First-principles data

Task: estimate the r2SCAN+rVV10 result for a substitutional Ge impurity at the Te site (Ge_Te) in ZnTe (remark: the spin is unsure).
Answer: unpaired electron count at charge +1 1, unpaired electron count at charge -1 1, unpaired electron count at charge -2 0.0 and Ge local moment for q = +1 (PAW sphere) 0.19 μ_B

Task: estimate the DFT (r2SCAN) result for a substitutional Ru impurity at the Ta site (Ru_Ta) in LiNbO3-type TaLiO₃ (remark: the spin is unsure).
Answer: unpaired electron count at charge +3 0.0, unpaired electron count at charge +2 1, unpaired electron count at charge +1 2, unpaired electron count at charge 0 3, unpaired electron count at charge -1 2 and unpaired electron count at charge -2 1